First-principles data

Within r²SCAN molecular dynamics, the recoil ejection of AlBr from the surface of pristine Al(111) after an uptake of 1.2 Br atoms nm⁻² (recoil group: whole AlBr, direction: outward normal, Al-Al bonds to surface: 6, depth of group's Al below highest atom: 2.37 Å, cell: 0.83 nm², temperature: 0 K) (remark: not checked against measurements) is found to have an estimated asymptotic outward kinetic energy of AlBr for an initial recoil energy of 2.963 eV of 0.09 eV, an estimated asymptotic outward kinetic energy of AlBr for an initial recoil energy of 3.126 eV of 0.24 eV and an estimated asymptotic outward kinetic energy of AlBr for an initial recoil energy of 3.789 eV of 0.91 eV.